Simulation summary

Task: estimate the rev-vdW-DF2//r2SCAN+rVV10 result for the reaction [C4H10O2Si]H* + HfCp(NMe2)3 → [C4H10O2Si]Hf(C5H5)(NMe2)2* + HNMe2 (HfCp(NMe2)3 = (cyclopentadienyl)tris(dimethylamido)hafnium) at a full inhibitor layer of butyltrihydroxysilane (bound by Si(nBu)(OH)3 + H* → SiC4H11O2* + H2O; 2.8 per nm²) on amorphous SiO2 with 4.1 OH per nm² (1.45 nm² cell) (remark: not checked against measurements; from a constrained structure, not a true saddle; one patch of a glass that a learned potential made; the slab has a lower form; the true top may be higher).
Answer: transition-state energy (relative to the separated reactants) -0.27 eV and activation barrier (from the adsorbed state) 0.61 eV